crystal & space group & system & method & result \\
\hline
BaPbBO3Br & P3 & +1.2% biaxial strain parallel to (0001) & r²SCAN & cell length a 5.178 Å; c-axis lattice parameter 7.065 Å; calculated density 4.892 g/cm^3; average nearest-neighbor distance 1.970 Å; minimum distance from Ba to its nearest neighbors 2.592 Å; longest center-to-vertex distance in the Ba coordination polyhedron 2.592 Å \\
CaBeSbH & P3m1 & - & PET-OMAD-S (machine-learned potential) & G_VRH 36.22 GPa; Hill-averaged Young's modulus 88.81 GPa; elastic modulus C11 118.8 GPa; elastic modulus C12 34.43 GPa; elastic modulus C13 28.04 GPa; elastic modulus C33 78.39 GPa \\